Simulation summary

DFT-PBEsol run on Zr2Rh2Ag (100) surface (P4/mbm), 7.5 Å film finished: surface energy per unit area = 2.0 J m⁻²
DFT-HSE06 run on montebrasite (LiHAlPO5), neutral Al vacancy (site 2 of 2), 36-atom cell (remark: doubtful: the run may have ended in a false, metastable or unconverged electronic or spin state) finished: computed maximum gap around the Fermi energy = 5.803 eV, computed electronic gap between occupied and empty levels = 0.000 eV
PET-OMAD-S (machine-learned potential) run on TaNb2Si2 (P4/mbm) finished: lowest optical phonon frequency at Γ (imaginary shown as negative) = 91.72 cm⁻¹
DFT-PBEsol run on Ba6Sr8Ca (0001) surface (R-3), 8.5 Å film finished: surface energy per unit area = 0.4 J m⁻²
DFT-HSE06 run on WAl5 (P6322), Na substituting for W, 1 in 8 finished: DOS within ~0.4 eV of EF = 0.198 states/eV per atom
DFT-HSE06 run on Y3Au4Si4 (Immm) finished: DOS within ~0.4 eV of EF = 0.285 states/eV per atom
DFT-HSE06 run on GeS2 (I-42d) finished: computed maximum gap around the Fermi energy = 3.789 eV, computed electronic gap between occupied and empty levels = 3.789 eV [experiment: GeS2 (amorphous): optical gap = 3.07 eV]
DFT-HSE06 run on Pb3O4 (Pbam), Mn substituting for Pb (site 2 of 2), 1 in 12 (remark: doubtful: the moment doesn't fit the electron count, so bands are partly filled on this k-mesh) finished: computed maximum gap around the Fermi energy = 1.361 eV, computed electronic gap between occupied and empty levels = 0.000 eV, M_tot per cell = 4 Bohr magnetons, maximum spin magnetic moment on a single atom = 3.689 Bohr magnetons [experiment: undoped Pb3O4 (red lead, P42/mbc): band gap = 2.14 eV]
r2SCAN+SOC run on Ta5Ti3C8 (R3m) finished: DOS within ~0.4 eV of EF = 0.278 states/eV per atom
DFT-r2SCAN run on Rh3CoAl4 (P4/mmm) finished: computed E_gap = 0.0 eV
DFT-r2SCAN run on ordered Hf0.5Zr0.5STe, neutral S vacancy in a sheet, 36-atom cell finished: computed electronic gap between occupied and empty levels = 0.000 eV
DFT-PBEsol run on Ti2VSi3 (010) surface (Amm2), 3.7 Å film (remark: doubtful) finished: magnetic moment per atom = 0.0 Bohr magnetons per atom
CAM-B3LYP run on BaV2O6 (C2/m), F substituting for O (site 2 of 3), 1 in 36 finished: M_tot per cell = 1 Bohr magnetons, maximum spin magnetic moment on a single atom = 0.456 Bohr magnetons
DFT-r2SCAN run on BaPt4Ge12 (Im-3), Pd substituting for Pt, 1 in 8 finished: lattice constant a = 8.720 angstrom, ⟨d⟩ from the doped site to its 6 NNs = 2.537 angstrom, relative change in volume per atom = 0.050 %
DFT-HSE06 run on ordered InP0.5As0.5 (010) surface (Pmc21), 14.6 Å film finished: ⟨dNN⟩ = 2.569 angstrom, film thickness (nucleus to nucleus) = 12.80 angstrom, shortest interatomic distance = 2.546 angstrom
DFT-r2SCAN run on Mn (I-43m), Ga substituting for Mn (site 4 of 4), 1 in 29 (remark: doubtful) finished: spin polarization near the Fermi level = -8.77 %, maximum spin magnetic moment on a single atom = 3.936 Bohr magnetons
DD-RSH-CAM run on TeI4 (tellurium tetraiodide) (P-1), Cl substituting for I (1-fold site), 1 in 24 finished: computed maximum gap around the Fermi energy = 1.920 eV, computed electronic gap between occupied and empty levels = 1.920 eV
HISS run on PbSnSe2 (100) surface (Cmmm), 10.6 Å film (remark: doubtful: it includes the strain energy of another functional's geometry) finished: surface energy per unit area = 0.4 J m⁻²
DFT-HSE06 run on Pb2SnSSe2 (100) surface (Imm2), 4.2 Å film finished: computed direct band gap = 2.192 eV
MACE-MPA-0 (machine-learned potential) run on spinel magnesium orthogermanate, Be substituting for Mg, 1 in 8 finished: energy of substitution = 1.3 eV
DFT-PBEsol run on Li2AgAsSe4 (I-42m) finished: ΔEf = -0.5 eV/atom
r2SCAN+D3(BJ)-ATM+SOC run on Hf4MoC3N2 (R-3m) finished: DOS within ~0.4 eV of EF = 0.238 states/eV per atom
N12 run on ordered CdS0.25Se0.625Te0.125 (Cm), neutral Se vacancy (site 2 of 5), 32-atom cell, from the pure elements (remark: doubtful: it includes the strain energy of another functional's geometry) finished: formation energy = 2.7 eV
DFT-PBEsol run on LaScO3 (R-3) finished: B0 = 136 GPa